RPBE//rev-vdW-DF2 predicts that AlCl3(ads) on (Al,Sc)-terminated Al3Sc(111) with I preadsorbed at 5.2 nm⁻² (lateral cell area: 1.16 nm²) (remark: the same calculation in rev-vdW-DF2 missed its lab check on clean surfaces) has a surface binding energy of the adsorbate, Eb (negative if bound) of -0.15 eV.

r²SCAN+rVV10 gives CO adsorbed on Co(0001), with a full layer of H in fcc hollows (coverage 1.19 per nm², intact) (remark: not checked against measurements) an adsorption energy, negative when adsorption is favourable of -0.64 eV.

HSE06-D3//r²SCAN+rVV10 predicts that SiHCl3 on the fully Si–Cl terminated Si(111) surface (molecularly adsorbed at 0.87 per nm²) (remark: not checked against measurements) has an adsorption energy, negative when adsorption is favourable of -0.36 eV.

rev-vdW-DF2//r²SCAN+rVV10 gives aniline adsorbed on fluorinated rutile GeO2(110), with 5.6 terminal F and 5.6 bridging F per nm² (molecularly adsorbed at 0.93 per nm²) (remark: not checked against measurements; the gap nearly closes, so it's sensitive to the cell and method; depends on the slab's thickness) an adsorption energy, negative when adsorption is favourable of -1.12 eV.

r²SCAN+rVV10 gives InMe3 adsorbed on bare Nb(110) (coverage 0.81 per nm², intact) (remark: this method missed its lab check; at best metastable, as a reacted form is lower in r2SCAN+rVV10) an adsorption energy, negative when adsorption is favourable of -2.33 eV.

r²SCAN+rVV10//rev-vdW-DF2 predicts that RuF5 adsorbed on Zn-precovered Ru(0001) with 15.7 Zn atoms per nm² (lateral cell area: 1.02 nm²) (remark: the same calculation in rev-vdW-DF2 missed its lab check on clean surfaces; an adsorbed state may be short-lived; it may split as it lands) has a surface binding energy of the adsorbate, Eb (negative if bound) of -3.39 eV and a change in adsorption energy relative to the clean surface (positive = weaker binding) of 1.53 eV.

RPBE//rev-vdW-DF2 gives Al(C2H5)3 adsorbed on Al-terminated γ-TiAl(110) precovered with 6.6 C2H5 per nm² (lateral cell area: 1.37 nm²) (remark: the same calculation in rev-vdW-DF2 missed its lab check on clean surfaces; the surface itself rearranges; an adsorbed state may be short-lived; may include a further rebuilding of the surface) a surface binding energy of the adsorbate, Eb (negative if bound) of 0.37 eV.

RPBE-D3//r²SCAN+rVV10 predicts that acetic acid adsorbed on bare α-Al2O3(1-102) (molecularly adsorbed at 0.82 per nm²) (remark: at best metastable, as a reacted form is lower in r2SCAN+rVV10) has an adsorption energy, negative when adsorption is favourable of -1.51 eV.

RPBE-D3//r²SCAN+rVV10 gives H2O2 on a GaN(0001) slab with NH2 on three out of four top Ga atoms and NH3 on the others (molecularly adsorbed at 0.95 per nm²) (remark: not checked against measurements; the slab has an unscreened polarization field) an adsorption energy, negative when adsorption is favourable of -0.42 eV.

RPBE//rev-vdW-DF2 gives CH3 adsorbed on Si-terminated CoSi2(111) precovered with 3.6 CO per nm² (1.12 nm² cell) (remark: the same calculation in rev-vdW-DF2 missed its lab check on clean surfaces) a surface binding energy of the adsorbate, Eb (negative if bound) of -1.92 eV and a change in adsorption energy relative to the clean surface (positive = weaker binding) of -0.02 eV.

rev-vdW-DF2//r²SCAN+rVV10 gives NH2 adsorbed on AlN(10-10), with one NH2 on each top Al and one H on each top N (molecularly adsorbed at 1.08 per nm²) (remark: not checked against measurements) an adsorption energy, negative when adsorption is favourable of -0.45 eV.

r²SCAN+rVV10//rev-vdW-DF2 gives Mo(CO)6(ads) on Si-terminated t-MoSi2(112) (I precoverage = 4.8 nm⁻²) (lateral cell area: 1.65 nm²) (remark: the same calculation in rev-vdW-DF2 missed its lab check on clean surfaces) a surface binding energy of the adsorbate, Eb (negative if bound) of -0.58 eV.

r²SCAN+rVV10 gives Cl2 adsorbed on hydroxylated monoclinic HfO2(-111), with 2.3 terminal OH, 2.3 bridging OH and 2.3 H2O per nm² (coverage 0.76 per nm², intact) (remark: not checked against measurements) an adsorption energy, negative when adsorption is favourable of -0.79 eV.

r²SCAN+rVV10 gives ZrCp(NMe2)3 adsorbed on a free monolayer of WSe2 (molecularly adsorbed at 0.66 per nm²) (remark: not checked against measurements) an adsorption energy, negative when adsorption is favourable of -0.76 eV.

ωB97M-V//r²SCAN+rVV10 gives Si2H6 on fluorinated cubic bixbyite In2O3(111) with F_br at 3.4 nm⁻² (molecularly adsorbed at 0.56 per nm²) (remark: not checked against measurements; at best metastable, as a reacted form is lower in r2SCAN+rVV10; a bond of the surface opens) an adsorption energy, negative when adsorption is favourable of -0.65 eV.

RPBE//rev-vdW-DF2 gives CH3CH2CH2N(CH3)CH3 adsorbed on Al/Cu-terminated θ-CuAl2 (101) slab (remark: the same calculation in rev-vdW-DF2 missed its lab check) a surface binding energy of the adsorbate, Eb (negative if bound) of -0.11 eV and a formation energy relative to CH4(g), NH3(g) and H2(g) of 4.64 eV.

rev-vdW-DF2 predicts that Mo(CO)6 adsorbed on O-precovered Mo(321) with 10.8 O atoms per nm² (lateral cell area: 1.67 nm²) (remark: this method missed its lab check on clean surfaces; an adsorbed state may be short-lived) has a surface binding energy of the adsorbate, Eb (negative if bound) of -0.48 eV.

RPBE//rev-vdW-DF2 predicts that Ni(iPr-dad)2 adsorbed on Ni/Si-terminated NiSi(111) precovered with 3.9 Cl per nm² (1.54 nm² cell, iPr-dad: 1,4-diisopropyl-1,4-diazabutadiene) (remark: the same calculation in rev-vdW-DF2 missed its lab check on clean surfaces; includes a transfer of charge that depends on the cell, and is probably overstated; the search may have missed a lower arrangement of the layer) has a surface binding energy of the adsorbate, Eb (negative if bound) of 0.26 eV.

rev-vdW-DF2 predicts that adsorbed Nb(CH3)3Cl2 on the Si-terminated (10-12) surface of NbSi2 at a preadsorbed Si coverage of 13.7 atoms nm⁻² (lateral cell area: 1.53 nm²) (remark: this method missed its lab check on clean surfaces; an adsorbed state may be short-lived; a ligand has nearly left the adsorbed molecule; the layer has a lower arrangement that the search missed) has a surface binding energy of the adsorbate, Eb (negative if bound) of -0.84 eV and a change in adsorption energy relative to the clean surface (positive = weaker binding) of 0.88 eV.

optB88-vdW//rev-vdW-DF2 predicts that Si2H6 on nickel-terminated δ-Ni2Si(100) (axes b < a < c) with a pre-existing CO coverage of 5.7 per nm² (lateral cell area: 1.05 nm²) (remark: the same calculation in rev-vdW-DF2 missed its lab check on clean surfaces; an adsorbate has partly split; it may split as it lands) has a surface binding energy of the adsorbate, Eb (negative if bound) of -1.43 eV and a change in adsorption energy relative to the clean surface (positive = weaker binding) of 1.27 eV.

ωB97M-V//r²SCAN+rVV10 predicts that BCl3 adsorption on the bare tetragonal-phase SrTiO3(001) slab, TiO2 termination (molecularly adsorbed at 0.83 per nm²) (remark: not checked against measurements; the real surface's reconstruction is left out) has an adsorption energy, negative when adsorption is favourable of -2.74 eV.

r²SCAN+rVV10 predicts that clean GaSb(110) with adsorbed O3 (molecularly adsorbed at 0.63 per nm²) (remark: this method missed its lab check; at best metastable, as a reacted form is lower in r2SCAN+rVV10; a bond of the surface opens) has an adsorption energy, negative when adsorption is favourable of -2.59 eV.

r²SCAN+rVV10//rev-vdW-DF2 gives RhCl(CO)2 adsorbed on Si-terminated MnP-type RhSi(011) (axes b < a < c) precovered with 3.8 N(CH3)2 per nm² (1.58 nm² cell) (remark: the same calculation in rev-vdW-DF2 missed its lab check on clean surfaces) a surface binding energy of the adsorbate, Eb (negative if bound) of -3.73 eV.

r²SCAN+rVV10//rev-vdW-DF2 predicts that chd adsorbed on Ir(111) precovered with 1.9 hfac per nm² (1.61 nm² cell, chd: 1,3-cyclohexadiene, hfac: hexafluoroacetylacetonate) (remark: the same calculation in rev-vdW-DF2 missed its lab check on clean surfaces) has a surface binding energy of the adsorbate, Eb (negative if bound) of -2.99 eV.